Simulation summary

| formula | symmetry | system | theory | result |
|---|---|---|---|---|
| Al1 Mo6 Si1 | P4/mmm | - | DFT-LDA | N(E) within ~0.2 eV of E_F 0.863 states/eV per atom |
| C10H6Te2 | P-1 | -2.4% equibiaxial strain in (001) | rVV10 | effective mass of electrons 1.40 m_0 |
| La4 O1 P1 Te2 | P2/m | - | r²SCAN | formation energy -2.05 eV/atom |
| CuCN2 | R-3m | -3% uniaxial strain along [0001] | r²SCAN | lattice parameter a 3.207 angstrom; c lattice constant 13.54 angstrom; mass per unit volume 4.278 g cm⁻³; average nearest-neighbor distance 1.452 angstrom; shortest N nearest-neighbour distance 1.230 angstrom; distance from nitrogen to the furthest atom in its first coordination sphere 1.230 angstrom |